ZrO2 in the tetragonal P42/nmc structure with Tb replacing 12.5% of the cations, charge-balanced by vacancies on 3.12% of the O sites (0 GPa, Zr28Tb4O62 quasirandom supercell, single configuration) was studied in r2SCAN+rVV10, where its mean q_B(Tb) equals 2.22 e, its mean q_B(Zr) equals 2.69 e and its mean q_B(O) equals -1.36 e. Tb-doped antipolar orthorhombic Pbca Hf0.5Zr0.5O2 with 18.8% Tb on the cation sites and 4.69% charge-compensating O vacancies on the O sites (0 GPa, Hf13Zr13Tb6O61 quasirandom supercell, single configuration) was studied in r2SCAN+rVV10 (remark: the antipolar phase is strongly distorted; a more distorted form of the stress-free antipolar phase is lower), where its mean q_B(Tb) equals 2.19 e, its mean q_B(Hf) equals 2.72 e, its mean q_B(Zr) equals 2.68 e and its mean q_B(O) equals -1.37 e.